Ti2ReB2 (P4/mbm), electrons | HSE06+SOC | thermopower S with 1e+18 carriers/cm³ at 600 K 12 μV K⁻¹ | thermopower S with 1e+19 carriers/cm³ at 600 K 12 μV K⁻¹ | thermopower S with 1e+20 carriers/cm³ at 600 K 12 μV K⁻¹ | thermopower S with 1e+21 carriers/cm³ at 600 K 10 μV K⁻¹
anduoite (As2Ru), n-type carriers | r2SCAN+SOC (remark: The undoped crystal's own electrons and holes change the coefficient by 10 μV/K or more up to 10¹⁸ per cm³ at 600 K and up to 10¹⁹ at 900 K, and the second set's often at heavier doping and lower temperature too. Those values hang on the gap, and on giving electrons and holes the same relaxation time. r2SCAN usually makes a gap too narrow. HSE06 gives these bands a gap of 0.97 eV) | thermopower S with 1e+18 carriers/cm³ at 600 K -321 μV K⁻¹ | thermopower S with 1e+19 carriers/cm³ at 600 K -433 μV K⁻¹ | thermopower S with 1e+20 carriers/cm³ at 600 K -247 μV K⁻¹ | thermopower S with 1e+21 carriers/cm³ at 600 K -102 μV K⁻¹
Ba3O9Sc4 (R-3m), hole-type charge carriers | HSE06+SOC | thermopower S with 1e+18 carriers/cm³ at 600 K 665 μV K⁻¹ | thermopower S with 1e+19 carriers/cm³ at 600 K 467 μV K⁻¹ | thermopower S with 1e+20 carriers/cm³ at 600 K 279 μV K⁻¹ | thermopower S with 1e+21 carriers/cm³ at 600 K 148 μV K⁻¹
CuSSe2SrY (Cmcm), hole-type charge carriers | HSE06+SOC | thermopower S with 1e+18 carriers/cm³ at 600 K 607 μV K⁻¹ | thermopower S with 1e+19 carriers/cm³ at 600 K 410 μV K⁻¹ | thermopower S with 1e+20 carriers/cm³ at 600 K 226 μV K⁻¹ | thermopower S with 1e+21 carriers/cm³ at 600 K 92 μV K⁻¹
Sc2Te3 (P-31c), n-type carriers | r2SCAN+SOC (remark: The undoped crystal's own electrons and holes change the coefficient by 10 μV/K or more up to 10¹⁹ per cm³ at 300 K, up to 10²⁰ at 600 K and up to 10²⁰ at 900 K, and the second set's often at heavier doping and lower temperature too. Those values, of which some even have their sign reversed, hang on the gap, and on giving electrons and holes the same relaxation time. r2SCAN usually makes a gap too narrow. HSE06 gives these bands a gap of 0.54 eV) | thermopower S with 1e+18 carriers/cm³ at 600 K 129 μV K⁻¹ | thermopower S with 1e+19 carriers/cm³ at 600 K 56 μV K⁻¹ | thermopower S with 1e+20 carriers/cm³ at 600 K -268 μV K⁻¹ | thermopower S with 1e+21 carriers/cm³ at 600 K -124 μV K⁻¹
Cu2S4SiZn (Pc), hole-type charge carriers | HSE06+SOC | thermopower S with 1e+18 carriers/cm³ at 600 K 699 μV K⁻¹ | thermopower S with 1e+19 carriers/cm³ at 600 K 501 μV K⁻¹ | thermopower S with 1e+20 carriers/cm³ at 600 K 307 μV K⁻¹ | thermopower S with 1e+21 carriers/cm³ at 600 K 133 μV K⁻¹
GeMg2O4 (Pnma), n-type carriers | HSE06+SOC | thermopower S with 1e+18 carriers/cm³ at 600 K -463 μV K⁻¹ | thermopower S with 1e+19 carriers/cm³ at 600 K -269 μV K⁻¹ | thermopower S with 1e+20 carriers/cm³ at 600 K -105 μV K⁻¹
Ge7Si25 (P1), holes | r2SCAN+SOC (remark: The undoped crystal's own electrons and holes change the coefficient by 10 μV/K or more up to 10¹⁹ per cm³ at 900 K, and the second set's often at heavier doping and lower temperature too. Those values hang on the gap, and on giving electrons and holes the same relaxation time. r2SCAN usually makes a gap too narrow. HSE06 gives these bands a gap of 1.04 eV) | thermopower S with 1e+18 carriers/cm³ at 600 K 578 μV K⁻¹ | thermopower S with 1e+19 carriers/cm³ at 600 K 390 μV K⁻¹ | thermopower S with 1e+20 carriers/cm³ at 600 K 204 μV K⁻¹ | thermopower S with 1e+21 carriers/cm³ at 600 K 60 μV K⁻¹
x-Ca2O4Si, hole-type charge carriers | r2SCAN+SOC (remark: The holes are so heavy that they may hop rather than move in bands, which the calculation assumes) | thermopower S with 1e+18 carriers/cm³ at 600 K 817 μV K⁻¹ | thermopower S with 1e+19 carriers/cm³ at 600 K 618 μV K⁻¹ | thermopower S with 1e+20 carriers/cm³ at 600 K 420 μV K⁻¹ | thermopower S with 1e+21 carriers/cm³ at 600 K 221 μV K⁻¹
AuNbO8P2 (C2/m), hole-type charge carriers | HSE06+SOC (remark: The holes are so heavy that they may hop rather than move in bands, which the calculation assumes) | thermopower S with 1e+18 carriers/cm³ at 600 K 784 μV K⁻¹ | thermopower S with 1e+19 carriers/cm³ at 600 K 585 μV K⁻¹ | thermopower S with 1e+20 carriers/cm³ at 600 K 386 μV K⁻¹ | thermopower S with 1e+21 carriers/cm³ at 600 K 183 μV K⁻¹
HgSnYb (P6_3mc), n-type carriers | r2SCAN+SOC (remark: The undoped crystal's own electrons and holes change the coefficient by 10 μV/K or more up to 10²¹ per cm³ at 300 K, up to 10²¹ at 600 K and up to 10²¹ at 900 K, and the second set's often at heavier doping and lower temperature too. Those values hang on the overlap, and on giving electrons and holes the same relaxation time. r2SCAN can close a real gap) | thermopower S with 1e+18 carriers/cm³ at 600 K -70 μV K⁻¹ | thermopower S with 1e+19 carriers/cm³ at 600 K -70 μV K⁻¹ | thermopower S with 1e+20 carriers/cm³ at 600 K -69 μV K⁻¹ | thermopower S with 1e+21 carriers/cm³ at 600 K -60 μV K⁻¹
CuS4ScZr (Imma), hole-type charge carriers | HSE06+SOC | thermopower S with 1e+18 carriers/cm³ at 600 K 628 μV K⁻¹ | thermopower S with 1e+19 carriers/cm³ at 600 K 433 μV K⁻¹ | thermopower S with 1e+20 carriers/cm³ at 600 K 243 μV K⁻¹ | thermopower S with 1e+21 carriers/cm³ at 600 K 87 μV K⁻¹
HfTi2O6 (C2/m), holes | r2SCAN+SOC | thermopower S with 1e+18 carriers/cm³ at 600 K 825 μV K⁻¹ | thermopower S with 1e+19 carriers/cm³ at 600 K 627 μV K⁻¹ | thermopower S with 1e+20 carriers/cm³ at 600 K 431 μV K⁻¹ | thermopower S with 1e+21 carriers/cm³ at 600 K 248 μV K⁻¹
ordered BeGe0.5Si0.5P2 (I-4), n-type carriers | HSE06+SOC | thermopower S with 1e+18 carriers/cm³ at 600 K -469 μV K⁻¹ | thermopower S with 1e+19 carriers/cm³ at 600 K -277 μV K⁻¹ | thermopower S with 1e+20 carriers/cm³ at 600 K -132 μV K⁻¹ | thermopower S with 1e+21 carriers/cm³ at 600 K -75 μV K⁻¹
PrRbS2 (R-3m), n-type carriers | r2SCAN+SOC | thermopower S with 1e+18 carriers/cm³ at 600 K -627 μV K⁻¹ | thermopower S with 1e+19 carriers/cm³ at 600 K -429 μV K⁻¹ | thermopower S with 1e+20 carriers/cm³ at 600 K -237 μV K⁻¹ | thermopower S with 1e+21 carriers/cm³ at 600 K -84 μV K⁻¹
La2O5Si (C2/c), hole-type charge carriers | r2SCAN+SOC | thermopower S with 1e+18 carriers/cm³ at 600 K 712 μV K⁻¹ | thermopower S with 1e+19 carriers/cm³ at 600 K 514 μV K⁻¹ | thermopower S with 1e+20 carriers/cm³ at 600 K 316 μV K⁻¹ | thermopower S with 1e+21 carriers/cm³ at 600 K 119 μV K⁻¹
Bi2Ir (P2_1/c), hole-type charge carriers | r2SCAN+SOC (remark: The undoped crystal's own electrons and holes change the coefficient by 10 μV/K or more up to 10²⁰ per cm³ at 300 K, up to 10²⁰ at 600 K and up to 10²¹ at 900 K, and the second set's often at heavier doping and lower temperature too. Those values, of which some even have their sign reversed, hang on the overlap, and on giving electrons and holes the same relaxation time. HSE06 gives these bands a gap of 0.07 eV) | thermopower S with 1e+18 carriers/cm³ at 600 K 15 μV K⁻¹ | thermopower S with 1e+19 carriers/cm³ at 600 K 31 μV K⁻¹ | thermopower S with 1e+20 carriers/cm³ at 600 K 130 μV K⁻¹ | thermopower S with 1e+21 carriers/cm³ at 600 K 101 μV K⁻¹
S4Sc2Sr (Pnma), n-type carriers | r2SCAN+SOC | thermopower S with 1e+18 carriers/cm³ at 600 K -553 μV K⁻¹ | thermopower S with 1e+19 carriers/cm³ at 600 K -356 μV K⁻¹ | thermopower S with 1e+20 carriers/cm³ at 600 K -172 μV K⁻¹ | thermopower S with 1e+21 carriers/cm³ at 600 K -67 μV K⁻¹
BaPtF6 (R-3m), holes | HSE06+SOC (remark: The holes are so heavy that they may hop rather than move in bands, which the calculation assumes) | thermopower S with 1e+18 carriers/cm³ at 600 K 834 μV K⁻¹ | thermopower S with 1e+19 carriers/cm³ at 600 K 636 μV K⁻¹ | thermopower S with 1e+20 carriers/cm³ at 600 K 437 μV K⁻¹ | thermopower S with 1e+21 carriers/cm³ at 600 K 234 μV K⁻¹
In3S6Y (P2_1/m), hole-type charge carriers | r2SCAN+SOC | thermopower S with 1e+18 carriers/cm³ at 600 K 675 μV K⁻¹ | thermopower S with 1e+19 carriers/cm³ at 600 K 477 μV K⁻¹ | thermopower S with 1e+20 carriers/cm³ at 600 K 279 μV K⁻¹ | thermopower S with 1e+21 carriers/cm³ at 600 K 84 μV K⁻¹
Al2GeO7Sr2 (P2_1), hole-type charge carriers | r2SCAN+SOC (remark: The holes are so heavy that they may hop rather than move in bands, which the calculation assumes) | thermopower S with 1e+18 carriers/cm³ at 600 K 788 μV K⁻¹ | thermopower S with 1e+19 carriers/cm³ at 600 K 590 μV K⁻¹ | thermopower S with 1e+20 carriers/cm³ at 600 K 392 μV K⁻¹ | thermopower S with 1e+21 carriers/cm³ at 600 K 194 μV K⁻¹
BaGaGeH (P3m1), n-type carriers | HSE06+SOC | thermopower S with 1e+18 carriers/cm³ at 600 K -547 μV K⁻¹ | thermopower S with 1e+19 carriers/cm³ at 600 K -357 μV K⁻¹ | thermopower S with 1e+20 carriers/cm³ at 600 K -190 μV K⁻¹ | thermopower S with 1e+21 carriers/cm³ at 600 K -58 μV K⁻¹
cubic Hf3N4, n-type carriers | r2SCAN+SOC | thermopower S with 1e+18 carriers/cm³ at 600 K -528 μV K⁻¹ | thermopower S with 1e+19 carriers/cm³ at 600 K -331 μV K⁻¹ | thermopower S with 1e+20 carriers/cm³ at 600 K -150 μV K⁻¹ | thermopower S with 1e+21 carriers/cm³ at 600 K -44 μV K⁻¹
AuHoSn (F-43m), hole-type charge carriers | HSE06 hybrid DFT | thermopower S with 1e+18 carriers/cm³ at 600 K 9 μV K⁻¹ | thermopower S with 1e+19 carriers/cm³ at 600 K 117 μV K⁻¹ | thermopower S with 1e+20 carriers/cm³ at 600 K 184 μV K⁻¹ | thermopower S with 1e+21 carriers/cm³ at 600 K 55 μV K⁻¹
LaTiGe3 (P63/mmc), holes | r2SCAN+SOC (remark: The undoped crystal's own electrons and holes change the coefficient by 10 μV/K or more up to 10²¹ per cm³ at 300 K, up to 10²¹ at 600 K and up to 10²¹ at 900 K, and the second set's often at heavier doping and lower temperature too. Those values, of which some even have their sign reversed, hang on the overlap, and on giving electrons and holes the same relaxation time. HSE06 gives these bands no gap) | thermopower S with 1e+18 carriers/cm³ at 600 K -11 μV K⁻¹ | thermopower S with 1e+19 carriers/cm³ at 600 K -11 μV K⁻¹ | thermopower S with 1e+20 carriers/cm³ at 600 K -10 μV K⁻¹ | thermopower S with 1e+21 carriers/cm³ at 600 K -4 μV K⁻¹
CuLaSSrTe2 (Cmcm), hole-type charge carriers | HSE06+SOC | thermopower S with 1e+18 carriers/cm³ at 600 K 529 μV K⁻¹ | thermopower S with 1e+19 carriers/cm³ at 600 K 335 μV K⁻¹ | thermopower S with 1e+20 carriers/cm³ at 600 K 172 μV K⁻¹ | thermopower S with 1e+21 carriers/cm³ at 600 K 67 μV K⁻¹
κ-Ga2O3, n-type carriers | r2SCAN+SOC | thermopower S with 1e+18 carriers/cm³ at 600 K -410 μV K⁻¹ | thermopower S with 1e+19 carriers/cm³ at 600 K -220 μV K⁻¹ | thermopower S with 1e+20 carriers/cm³ at 600 K -73 μV K⁻¹
BaMg5Sb4 (P-3m1), n-type carriers | r2SCAN+SOC (remark: The undoped crystal's own electrons and holes change the coefficient by 10 μV/K or more up to 10¹⁸ per cm³ at 600 K and up to 10¹⁹ at 900 K, and the second set's often at heavier doping and lower temperature too. Those values hang on the gap, and on giving electrons and holes the same relaxation time. r2SCAN usually makes a gap too narrow. HSE06 gives these bands a gap of 0.65 eV) | thermopower S with 1e+18 carriers/cm³ at 600 K -558 μV K⁻¹ | thermopower S with 1e+19 carriers/cm³ at 600 K -377 μV K⁻¹ | thermopower S with 1e+20 carriers/cm³ at 600 K -189 μV K⁻¹ | thermopower S with 1e+21 carriers/cm³ at 600 K -57 μV K⁻¹
ordered Ba0.2Sr0.8O (C2/m), hole-type charge carriers | r2SCAN+SOC | thermopower S with 1e+18 carriers/cm³ at 600 K 821 μV K⁻¹ | thermopower S with 1e+19 carriers/cm³ at 600 K 623 μV K⁻¹ | thermopower S with 1e+20 carriers/cm³ at 600 K 425 μV K⁻¹ | thermopower S with 1e+21 carriers/cm³ at 600 K 234 μV K⁻¹
ordered BaTe0.5Se2.5 (Cm), n-type carriers | HSE06+SOC | thermopower S with 1e+18 carriers/cm³ at 600 K -492 μV K⁻¹ | thermopower S with 1e+19 carriers/cm³ at 600 K -300 μV K⁻¹ | thermopower S with 1e+20 carriers/cm³ at 600 K -148 μV K⁻¹ | thermopower S with 1e+21 carriers/cm³ at 600 K -88 μV K⁻¹
Hg(NH2)Cl (Pmma), holes | r2SCAN+SOC | thermopower S with 1e+18 carriers/cm³ at 600 K 694 μV K⁻¹ | thermopower S with 1e+19 carriers/cm³ at 600 K 496 μV K⁻¹ | thermopower S with 1e+20 carriers/cm³ at 600 K 301 μV K⁻¹ | thermopower S with 1e+21 carriers/cm³ at 600 K 128 μV K⁻¹
BaHfO9Si3 (P-6c2), hole-type charge carriers | r2SCAN+SOC | thermopower S with 1e+18 carriers/cm³ at 600 K 766 μV K⁻¹ | thermopower S with 1e+19 carriers/cm³ at 600 K 568 μV K⁻¹ | thermopower S with 1e+20 carriers/cm³ at 600 K 370 μV K⁻¹ | thermopower S with 1e+21 carriers/cm³ at 600 K 175 μV K⁻¹